Computed values

AgScCr₂O₈·2H₂O (P1̄, #2); r2SCAN; field gradient Vzz (Ag) 8.76 ×10²¹ V/m²; field gradient's asymmetry (Ag) 0.45; field gradient Vzz (Sc) -0.79 ×10²¹ V/m²; field gradient's asymmetry (Sc) 0.20; quadrupole coupling size (Sc) 4.20 MHz; highest NQR line (Sc) 0.897 MHz